First-principles data

Within r²SCAN, TiSi2 (P6222) (C40 structure, in shear on (0001) along [01-10], other stresses relaxed) is found to have a distance between the Si-Si neighbours that the load stretches most (at 17.5% shear strain) of 2.682 Å, a distance between the Si-Si neighbours that the load stretches most (at 21% shear strain) of 2.754 Å, a distance between the Si-Si neighbours that the load stretches most (at 23.5% shear strain) of 2.821 Å, a distance between the Si-Si neighbours that the load stretches most (at 24.5% shear strain) of 2.855 Å, a distance between the Si-Si neighbours that the load stretches most (at 25.4% shear strain) of 2.890 Å and a distance between the Si-Si neighbours that the load stretches most (at 26.2% shear strain) of 2.931 Å.